Calculated properties

[TASK] V_O with added N near the a-HfO2/a-In3GaZn2O8 interface, 0.5 Å into the amorphous In3GaZn2O8 from interface 1 (remark: one site in one model; a metastable level in HSE06; the glass itself may hold the carrier; the passivant doesn't stay bonded at the defect; includes a wider rearrangement of the stack; its depth differs with its charge; the same calculation in HSE06 missed its lab check): thermodynamic charge-state transition energy (+5/+4) measured from the valence band top of amorphous In3GaZn2O8 = 1.14 eV
[TASK] C replacing O near the interface of an amorphous Al2O3 layer on amorphous In3GaZn2O8, 0.3 Å into the amorphous Al2O3 from interface 1 (remark: one site in one model; a metastable level in HSE06; includes a wider rearrangement of the stack; the same calculation in HSE06 missed its lab check): thermodynamic charge-state transition energy (+3/+2) measured from the valence band top of amorphous In3GaZn2O8 = 0.96 eV, thermodynamic charge-state transition energy (+1/0) measured from the valence band top of amorphous In3GaZn2O8 = 1.66 eV, thermodynamic charge-state transition energy (0/-1) measured from the valence band top of amorphous In3GaZn2O8 = 1.64 eV